[r²SCAN on r²SCAN+rVV10 geometries] amorphous SiC:H with a hydrogen content of 42 at.% (simulation cell Si₄₀C₄₄H₆₀), reaction Si-Si + H2 → Si-H + H-Si of one molecule with one Si-Si bond, at one 2.28 Å bond picked as typical, with the attacked Si bonded to 2 C and 2 Si, and the leaving Si to 3 C and 1 Si at angles of 103°, 112° and 117° to the bond (remark: barely checked against measurements; the glass is a bond-switching model; other bonds change too; probably about 0.2 eV too low, to judge by coupled cluster on molecules; leaves out any barrier to the bond's final parting): TS energy (relative to the isolated molecule and bare glass) = 2.68 eV, energy barrier relative to the most stable pre-reaction complex at the bond = 2.47 eV